DFT results

wurtzite AlN (P63mc), C on N's site next to O on N's site, charge -1, spin 1/2, about Cs symmetry, nucleus: Al with 4 N at 1.86 to 1.91 Å, 3.11 Å from the atom with the most spin, mean of 2 alike | r²SCAN on HSE06 geometries (remark: this charge is never the stable one; the isotropic part lacks core polarization) | isotropic hyperfine parameter a for ²⁷Al: 30.1 MHz | ²⁷Al dipolar hyperfine coupling b (A∥ = a_iso + 2b): 1.62 MHz